Calculated properties

Formula, Symmetry, Case, Theory, Remark, Result
clean amorphous Al2O3, -, "O atom (bonded to H and C, and to Al of the surface) of intact adsorbed EtOH, surface coverage 0.90 nm⁻²", r²SCAN on r²SCAN+rVV10 geometries, "one small patch, and a learned potential made the glass; at best metastable, as a reacted form is lower", "Bader charge of O (ground state) -1.33 e; Bader charge of O (with the core hole, counting its charge) -0.82 e; adsorbate's gain of Bader electrons with the core hole (which overstates the charge transfer) 0.12"
gas-phase conversion of Cu(acac) into CuH(acac)(OH) by oxidative addition of H2O, -, acac: acetylacetonate, r²SCAN-D4//ωB97X-D3(BJ), the same calculation in ωB97M-V missed its lab check on activation energies, "activation enthalpy at 298 K (from separated reactants, singlet path) 30.5 kJ/mol"
the first intermediate in the aqueous cleavage of the Si-Si bond of Si(OH)3-Si(SiH3)2GeH3 (a cluster model of SiGe) by OH⁻, -, "3 further explicit waters, etchant at 1 mol/L, associative path; at this point: adduct", B3LYP-D4/C-PCM, -, Si-Si distance (bond to the leaving group) 2.378 Å
a-BN (sp²), -, "reaction B-N + H2S → B-SH + H-N of one molecule with one B-N bond, for one representative 1.51 Å B–N bond, attacked B coordinated by 3 N, leaving N by 3 B, at 102° and 125° to the breaking bond", PBE0-D3(BJ) on r²SCAN+rVV10 geometries, the glass is a bond-switching model, "calculated gap of the cell at Γ (before the molecule comes) 4.25 eV; calculated gap of the cell at Γ (with the molecule beside it, before it reacts) 4.21 eV; calculated gap of the cell at Γ (in the product) 4.26 eV"
3R-MoS2, R3m, Pb on Mo's site, hybrid DFT (HSE06), -, highest stable charge 0.00 e; lowest stable charge -2 e
beta-Si3N4, -, "Al atom occupying a Si lattice site neighboring a C atom occupying a Si lattice site (Al(Si)–C(Si)), net magnetization 1 μB (q = 0), 0 μB (q = -1), metastable geometry for q = 0", HISS, "such barriers missed their lab check, and real ones can be far lower", Marcus capture barrier (hole capture at charge -1) 0.03 eV
W(CO)6 adsorbed on α-cristobalite SiO2(101) with 4.9 F per nm², -, associative (non-dissociative) adsorption at 0.61 nm⁻², ωB97M-V//r²SCAN+rVV10, not checked against measurements, adsorption energy (negative if bound) -0.54 eV
Co, P63/mmc, "freestanding 0.79 nm thick membrane with (0001) surface orientation, made, 4-atomic-layer slab, ordered Cl adsorption on the top side at a coverage of 9.6 × 10¹⁴ atoms/cm², conduction along [1-100] at 300 K", DFT-PBEsol, not checked against measurements; a lower magnetic state may have been missed; the adsorbed atoms are so close that they probably repel and overlap, ballistic conductance per width 11.4 G₀/nm; ballistic conductance per cross-sectional area 1.12 ×10¹⁵ S/m²; ratio to the bulk's ballistic conductance per area 1.03; ratio to the bulk's conductivity (at the same constant relaxation time) 1.06; share of the ballistic conductance in the majority spin channel 47 %; ratio to the clean film's ballistic conductance (along the same crystal direction) 0.928
"H-terminated diamond(111), with one H on each top C atom", -, "ordered monolayer of the alkene C20H40 (C-H* + R-CH=CH2 → C-CH2CH2R*, R = octadecyl), molecules packed at 4.56 per nm², 1 to a cell", rev-vdW-DF2, not checked against measurements, "reaction energy per molecule (from the uncoated surface and the gas, negative if favourable) -1.84 eV; reaction energy per area (from the uncoated surface and the gas, negative if favourable) -8.4 eV/nm²"
near-interface Si dangling bond (three Si–C back bonds) in model 2 of polar-face 4H-SiC/SiO2 after Cl addition, -, "0.8 Å inside 4H-SiC from interface 1, SiO2/4H-SiC on the (0001) Si face", hybrid DFT (HSE06), "one site in one model; the site was built around H, so may be tight; a lower structure may be missing; not checked against measurements", "passivation reaction energy (negative if exothermic) exchanging atoms with Cl2 molecules (Fermi level at mid-gap of 4H-SiC) -1.11 eV; passivation reaction energy (negative if exothermic) from HCl, releasing 1/2 H2 (Fermi level at mid-gap of 4H-SiC) -0.13 eV"
"lone lead adatom on suspended monolayer 1H-WSe2 with one W and three of its coordinating Se atoms missing, cut from the upper surface", -, landing site when arriving from above, r²SCAN+rVV10, -, Bader charge of Pb 0.61 e; Hirshfeld moment of Pb 0.00 μB; net spin moment 0.0 μB; shortest Pb-W distance 3.04 Å
amorphous indium zinc oxide with an atomic In:Zn ratio of 2:1, -, "Zn atom (bonded to 4 O; 3.97 Å from the defect) at an O vacancy holding one H (charge +1; as H on metal; the missing O was bonded to 4 In; nearest metals In at 1.9 Å, In at 2.4 Å, In at 2.4 Å, In at 2.8 Å and Zn at 3.5 Å)", DFT (r2SCAN), such values missed their lab check; a learned potential made the glass, quadrupole coupling C_Q of ⁶⁷Zn -13.6 MHz; field-gradient asymmetry η 0.58
Ge3N4, P63/m, "isostructural with β-Si3N4, shear plane (0001), shear direction [-12-10], remaining stresses relaxed", DFT (r2SCAN), -, strain energy (at 21% shear strain) 117.5 meV/atom; strain energy (at 24.5% shear strain) 159.5 meV/atom; strain energy (at 24.9% shear strain) 165.4 meV/atom
Si(100)-(2×1):H with one H bonded to each Si of every dimer, -, "band of the rock of CH3 bonded to C (mixed with the Hf-N stretch of N bonded to two C and Hf; rock of CH2 bonded to C and N; the lower in wavenumber of 2 such; one mode per cell) at the reacting site after the step Si-H* + Hf(NEt2)4 → Si-Hf(NEt2)3* + HNEt2, simulation cell of 1.2 nm²", DFT-PBEsol, "not checked against measurements; the product may have lower forms; rough, from few k-points", "infrared intensity (per cell, summed over both in-plane directions) 35 km/mol"
Σ9 (221) symmetric tilt grain boundary about the [1-10] axis in CsCl-type NiAl with Mn in place of Al, -, number of solute atoms per unit GB area = 1.35 nm⁻², r²SCAN + Landauer transport, this method missed its lab check on pure metals' clean boundaries; a lower structure may exist; what a magnetic solute adds depends strongly on the functional; may not be converged, specific resistance of one spin channel alone (spin up) 2.25 fΩ m²; specific resistance of one spin channel alone (spin down) 2.32 fΩ m²
bare Cu2O(111), -, "surface Cu atom (bonded to O, and to N of the adsorbate; 0.6 Å below the adsorbate-free surface's top heavy atom) beside intact adsorbed aniline, coverage 0.81 per nm²", r²SCAN on r²SCAN+rVV10 geometries, "another termination may be more stable; the surface is metastable, as it has a lower form; includes a rearrangement of the slab", "Bader charge of Cu (ground state) 0.52 e; Bader charge of Cu (with the core hole, counting its charge) 1.08 e"
diffusion of the interstitial C along the coincidence interface of RuAl(110) with Ta-terminated WC-type TaN(0001), -, "coincidence-site match of 6:10 surface cells, θ = 24.7°, TaN strain 1.6%, -0.5%", RPBE, the same calculation in r2SCAN missed its lab check; an idealized interface, "migration barrier (along [001]) 1.73 eV; migration barrier (along [1-10]) 1.73 eV; migration barrier in the easiest direction minus the bulk's 0.18 eV; migration barrier in the easiest direction minus the bulk's, plus the segregation energy -1.05 eV"
amorphous oxide with a metal composition of In:Ga:Zn = 3:1:1, -, "O atom (bonded to 3 In and 1 Zn; 2.88 Å from the defect) at an O vacancy holding one H (charge -1; as H on metal; the missing O was bonded to 3 In and 1 Ga; nearest metals Ga at 1.6 Å, In at 1.8 Å, In at 2.3 Å, In at 2.7 Å and In at 3.4 Å)", HSE06 on r²SCAN geometries, "such values missed their lab check; a learned potential made the glass; metals trap two of the electrons, and in HSE06 such forms are almost never as stable as charge +1", quadrupole coupling C_Q of ¹⁷O 2.93 MHz
wurtzite ZnO, P63mc, "Ag atom occupying a Zn lattice site neighboring a vacant Zn site (Ag(Zn)–Va(Zn)), total spin moment of 2 μB in the +1 charge state and 1 μB in the 0 charge state", DD-r²SCAN, "the spin is unsure; the carrier changes its orbital on the way; from an extrapolated curve; such barriers missed their lab check, and real ones can be far lower", classical capture barrier from the configuration-coordinate curves (hole capture at charge 0) 0.00 eV
gas-phase reaction of SnCl2 with CH3CH(CH3)OH giving Sn(CH3CH(CH3)O)Cl and HCl, -, -, ωB97M-V//ωB97X-D3(BJ), -, reaction enthalpy at 298 K 47.1 kJ/mol; Gibbs energy of reaction at 100 °C and 1 bar 57.5 kJ/mol; Gibbs energy of reaction at 200 °C and 1 bar 60.9 kJ/mol; Gibbs energy of reaction at 300 °C and 1 bar 64.3 kJ/mol; Gibbs energy of reaction at 400 °C and 1 bar 67.7 kJ/mol
"grain-boundary Pb in bcc Mo, S3 (112)[1-10] symmetric tilt boundary", -, "most favorable segregation site, 1 solute per 0.73 nm²", DFT (r2SCAN), -, shortest Pb-Mo distance from the solute 2.82 Å; Bader charge of the Pb solute -0.40 e; Voronoi volume of the Pb solute 17.4 Å³
layered hexagonal (held flat) AlN with Mg on 8.33% of the cation sites and Si on 8.33% of the cation sites, -, "clamped to the wurtzite phase's (0001) plane at +2% biaxial strain, one quasi-random Al40Mg4Si4N48 cell", DFT (r2SCAN), not checked against measurements, energy relative to the wurtzite film 284.4 meV per formula unit
rutile (TiO2), -, "Mo atom occupying a Ti lattice site (Mo(Ti)), charge +1, spin 1/2, about Cs symmetry, nucleus: Ti with 6 O at 1.91 to 2.02 Å, 2.99 Å from the atom with the most spin, mean of 2 alike", r²SCAN on HSE06 geometries, not checked against measurements; its structure isn't quite that of the measured centre, quadrupole coupling eQVzz/h of ⁴⁷Ti -17.4 MHz
hexagonal La2O3, P-3m1, "Al atom occupying a La lattice site neighboring an interstitial H atom (Al(La)–H(i)), charge -1, Cs symmetry, atom: the defect's H, with 6 La and 6 O as neighbours", DFT (r2SCAN), -, "single-atom (Einstein) wavenumber (stiffest axis, with all other atoms held) 1043 cm-1; single-atom (Einstein) wavenumber (middle axis, with all other atoms held) 893 cm-1; single-atom (Einstein) wavenumber (softest axis, with all other atoms held) 762 cm-1"
β-Ga2O3, C2/m, "Be on Ga's site next to Si on Ga's site, charge 0, at a 4-fold site of Ga, C1 symmetry, local vibrational mode: the highest of 4, mainly a stretch of O-Si", RPBE at r²SCAN's lattice, "its lab check passed, but had no case like this", harmonic wavenumber 892 cm-1
Wulff shape of non-polar orthorhombic (Pbcn) Hf0.5Zr0.5O2, -, "with water at a chemical potential of -1.0 eV from a free molecule's energy at 0 K, built from the faces (001), (010), (011), (100), (101), (110), (111)", r²SCAN+rVV10, not checked against measurements, area share of the (101) faces 4 %
ordered Ga0.875Al0.125As, F-43m, "interstitial Zn atom (Zn(i)), chemically ordered alloy", r²SCAN with HSE06 band edges, a lower state may be missing; such peaks were too low in GaN, emission peak if radiative (hole capture at charge +1) 0.46 eV
SiH3Cl* → SiH3* + Cl* step on a NiSi(111) slab with Ni/Si termination and 1.3 iPr-amd per nm² already adsorbed, -, "1.54 nm² cell, iPr-amd: N,N'-diisopropylacetamidinate", harmonic transition-state theory on r²SCAN+rVV10//rev-vdW-DF2, "the same calculation in rev-vdW-DF2 missed its lab check on clean surfaces' barriers; only an estimate, as no saddle converged", "log10 of the backward rate constant in s⁻¹ (300 °C, per site at unit coverages) 0.5; log10 of the reaction probability per collision from the gas (300 °C, if the layer doesn't block it) -0.2"
baddeleyite-type HfO2, -, "Ti atom occupying a Hf lattice site neighboring an interstitial F atom (Ti(Hf)–F(i)), charge -2, spin 1/2, about C1 symmetry, nucleus: O with 1 Ti at 1.99 Å and 2 Hf at 2.01 to 2.02 Å, 1.99 Å from the atom with the most spin", r²SCAN on HSE06 geometries, in a test radical the isotropic part was over 25% off the all-electron value, isotropic ¹⁷O hyperfine coupling a 2.41 MHz; axial ¹⁷O hyperfine coupling b (A∥ = a + 2b) -2.11 MHz
peracetic acid oxidation of the Ge-H bond of the germanium model cluster Ge(GeH3)F2-H in water, -, "3 additional explicit water molecules, 1 M etchant, single-step oxidation, alternative to the lowest pathway found", r²SCAN-D4/SMD//B3LYP-D4, this method missed its lab check; ωB97M-V's barriers for Ge and SiGe are far above those from measured etch rates, Gibbs energy barrier at 25 °C (largest rise from the reactants or any minimum reached first) 66.1 kJ/mol
Rh, Fm-3m, "(111) cleavage with Ag replacing Rh atoms at the fracture plane, 4.0 Ag atoms/nm² (1 per 4 primitive surface cells), charge-neutral supercell, cleaved between atomic layers 2.19 Å apart", RPBE on rescaled r²SCAN geometries, not checked against measurements; may be of another magnetic state, relaxed work of separation (both faces together) 3.03 J/m²
the reaction Ir(hfac)(CO)2* → Ir(CF3C(O)CC(CF3)O)(CO)2* + H* on Ir(211) precovered with 5.5 H per nm², -, "1.82 nm² cell, hfac: hexafluoroacetylacetonate", rev-vdW-DF2, this method missed its lab check on clean surfaces' barriers, "activation barrier from the adsorbed reactant 1.32 eV; energy of the transition state relative to the gas-phase reactant -1.58 eV; energy of the transition state less that on the clean surface, both relative to the gas 1.05 eV"